Within r2SCAN + T-matrix, a P_O center in corundum-type Ga2O3 (charge state -1) (remark: not checked against measurements; the defect's scattering is probably a little low; a charged defect's resonance can depend on the cell's size) is found to have a lowest resonant phonon-scattering frequency, sharp or broad, from the scattering phase shifts of 2.4 THz.
A Pd_C center in 4H-CSi (4H, hexagonal C site, charge state +2) was studied in PBEsol (partly with r2SCAN force constants) + T-matrix (remark: not checked against measurements; the defect's scattering is probably a little low; a charged defect's resonance can depend on the cell's size; from a small supercell, whose images affect the defect strongly), where its lowest resonant phonon-scattering frequency, sharp or broad, from the scattering phase shifts equals 1.9 THz.
Within PBEsol (partly with r2SCAN force constants) + T-matrix, a Ta_Al center in wurtzite AlN in P63mc, hexagonal (neutral charge state, spin magnetic moment 2 μB) (remark: not checked against measurements; leaves out scattering by the defect's spin or reorientation) is found to have a lowest resonant phonon-scattering frequency, sharp or broad, from the scattering phase shifts of 3.0 THz.
Within HSE06 (partly with r2SCAN force constants) + T-matrix, a Mo_C center in diamond (C) (-1 charge state with 1 unpaired e⁻) (remark: not checked against measurements; leaves out scattering by the defect's spin or reorientation; rough, as its electronic state depends on the k-points; the force constants are rough) is found to have a lowest resonant phonon-scattering frequency, sharp or broad, from the scattering phase shifts of 5.3 THz.
Within PBEsol (partly with r2SCAN force constants) + T-matrix, Ta on Zn's site in wurtzite ZnO in P63mc (charge +3) (remark: not checked against measurements; the defect's scattering is probably a little low; a charged defect's resonance can depend on the cell's size) is found to have a lowest resonant phonon-scattering frequency, sharp or broad, from the scattering phase shifts of 1.3 THz.